[r2SCAN+rVV10 with HSE06 band edges] Ia-3 Tm2O3(110) on P4/mmm K2PtCl4(201) (remark: 4f levels left out): valence band offset (Tm2O3 relative to K2PtCl4) = -0.0443 eV, conduction band offset (Tm2O3 relative to K2PtCl4) = 2.53 eV
[r2SCAN] AgMo/amorphous SiO2 (remark: a learned potential made the glass): EWF = 3.92 eV, workfunction of the detached gate metal = 3.95 eV, unrelaxed W_sep = 0.322 J/m²